First-principles data

[HISS] complex of one oxygen vacancy and 2 hydrogen atoms near the a-HfO₂/a-InGa₃Zn₂O₈ interface, within non-crystalline InGa₃Zn₂O₈, 1.4 Å from interface no. 1 (remark: one site in one model; one charge is only metastable; the passivant doesn't stay bonded at the defect; includes a wider rearrangement of the stack; the same calculation in HSE06 missed its lab check): transition level above valence band of amorphous InGa3Zn2O8 (+4/+3) = 6.48 eV
[r2SCAN] interstitial In near the interface of amorphous Al2O3 on amorphous InGa3Zn2O8, 4.9 Å into the amorphous Al2O3 from interface 2, bonded to 5 O at charge +3, bonded to 2 O at charge +1 (remark: one site in one model; one charge is only metastable; includes a wider rearrangement of the stack; the defect moves or rebonds away from this site; the same calculation in HSE06 missed its lab check): transition level above valence band of amorphous InGa3Zn2O8 (+3/+2) = 2.28 eV, transition level above valence band of amorphous InGa3Zn2O8 (+3/+1) = 2.19 eV, transition level above valence band of amorphous InGa3Zn2O8 (+2/+1) = 2.09 eV